[HSE06 hybrid DFT] BaIn3Sb in I4mm: density of states within about 0.4 eV of the Fermi energy = 0.371 states/eV per atom
[DFT (PBEsol)] Ca8SnGeP2 in I4/mmm, tetragonal: density of states within about 0.4 eV of the Fermi energy = 0.395 states/eV per atom, arithmetic mean of the Voigt and Reuss shear moduli = 23.73 GPa, VRH-averaged elastic modulus E = 59.66 GPa, max. Γ phonon freq. (computed cell) = 222.4 1/cm, enthalpy of mixing ΔH_mix from the P4/mmm end members Ca4GeP and Ca4SnP = 3.046 meV per atom, Poisson's ratio (Voigt–Reuss–Hill average) = 0.257
[DFT-LDA] Ga4AlPN3Sb in Cm (remark: doubtful): density of states within about 0.4 eV of the Fermi energy = 0.104 states/eV per atom
[HSE06 hybrid DFT] Co2NiSi3P6 in C2, monoclinic, under an applied pressure of 8 GPa: density of states within about 0.4 eV of the Fermi energy = 0.188 states/eV per atom